DFT results

2H-silver gallium oxide (space group P6₃/mmc) by phonons at Γ and the response to a field (r2SCAN) => DC dielectric constant specified in the AMSET settings 10.6, effective polar optical phonon energy ħω_po 64 meV
kesterite Cu2ZnSiS4 (space group I-4) by phonons at Γ and the response to a field (r2SCAN+rVV10) => DC dielectric constant specified in the AMSET settings 8.9, effective polar optical phonon energy ħω_po 41 meV
Li₃Sb (lithium antimonide) (space group P6₃/mmc) by phonons at Γ and the response to a field (r2SCAN+rVV10) => DC dielectric constant specified in the AMSET settings 11.3, effective polar optical phonon energy ħω_po 36 meV
ordered ZnSe₀.₇₅S₀.₂₅ (space group I4̄2m), temperature: 300, bands: hse06, carriers: electrons, doping: 19 by phonons at Γ and the response to a field (r2SCAN+rVV10) => DC dielectric constant specified in the AMSET settings 9.1, effective polar optical phonon energy ħω_po 34 meV
SnBaI₄ (space group P2/c) by phonons at Γ and the response to a field (r2SCAN) => DC dielectric constant specified in the AMSET settings 14.4, effective polar optical phonon energy ħω_po 14 meV
Bi₇Cs₃Se₁₂ (space group Cm) by phonons at Γ and the response to a field (r2SCAN) => DC dielectric constant specified in the AMSET settings 46.5, effective polar optical phonon energy ħω_po 18 meV
AlS (aluminum monosulfide) (space group P6₃/mmc), temperature: 300, carriers: holes, doping: 19 by phonons at Γ and the response to a field (r2SCAN+rVV10) => DC dielectric constant specified in the AMSET settings 7.2, effective polar optical phonon energy ħω_po 55 meV
In₂Te₂Se (space group Cc), temperature: 600, bands: hse06, carriers: electrons, doping: 19 by phonons at Γ and the response to a field (r2SCAN+rVV10) => DC dielectric constant specified in the AMSET settings 12.4, effective polar optical phonon energy ħω_po 15 meV